Compound	Symmetry	System	Method	Remark	Result
β-Si3N4	P63/m	O on N's site next to a vacancy of Si, charge -3, Cs symmetry	r²SCAN	further local modes may be missing	average O–Si bond length over 2 bonds to the defect O 1.625 Å; net μ_spin 0 Bohr magnetons
4H-SiC	-	pair made of an O interstitial and C-site N, 4H structure, net charge -1, Cs-symmetric geometry	RPBE at r2SCAN's lattice	further local modes may be missing	average O–Si bond length over 2 bonds to the defect O 1.696 Å; average N–Si bond length over 2 bonds to the defect N 1.779 Å
diamond cubic Si	Fd-3m	Te on Si's site next to interstitial O, charge +1, Cs symmetry	PBEsol at r2SCAN's lattice	-	average distance between the defect O and its 2 neighbouring Si atoms in a supercell of 64 lattice sites sampled at a single k-point 1.633 Å
sinoite (Si2N2O)	-	pair made of a Si vacancy defect and O on the N site, C1-symmetric defect with net charge -3	RPBE at r2SCAN's lattice	-	average O–Si bond length over 2 bonds to the defect O 1.614 Å